First-principles data

Within rev-vdW-DF2//r²SCAN+rVV10, AlCl3 adsorbed on a-SiO₂ (4.1 OH/nm²) (1.45 nm² cell) (remark: not checked against measurements; one patch of a glass that a learned potential made; the reference surface relaxed to a lower form; the slab has a lower form) is found to have a molecular adsorption energy (negative if bound) of -1.67 eV.